Computed values

## C3H5AuFN [P21/m, monoclinic]
rVV10 results
calculated band gap: 3.4 eV

## Na6H2ClF3 [Cm, monoclinic]
r2SCAN+D3(BJ) results
calculated band gap: 4.3 eV

## In2LaNaI6 [R3, rhombohedral]
optPBE-vdW results
calculated band gap: 2.4 eV

## CO2 (carbon dioxide) [Pbcn, orthorhombic]
DFT (LDA) results
calculated band gap: 6.5 eV

## NiIr2 [C2/m, monoclinic]
DFT (r2SCAN) results
calculated band gap: 0.0 eV

## VNb2S4Te2 [P3m1, trigonal]
HSE06+D3(BJ) results
calculated band gap: 0.0 eV

## ZrCl2 [Fmm2]
HSE06+D3 results
calculated band gap: 1.4 eV

## BiRuCa2O6 [C2/m, monoclinic]
DFT (r2SCAN) results
calculated band gap: 0.3 eV

## VHf2Te6 [C2/m, monoclinic]
BEEF-vdW results
calculated band gap: 0.0 eV

## BaLiNiF6 [C2]
DFT-PBEsol results
calculated band gap: 0.3 eV

## PdCaSi2Ge [I4mm, tetragonal], lattice fixed to that of CaPdGa2Ge
HISS results
calculated band gap: 0.0 eV

## Nb4CdCaO12 [C2/m, monoclinic], under uniaxial strain of -0.5% in the [010] direction
DFT-PBEsol results
calculated band gap: 3.2 eV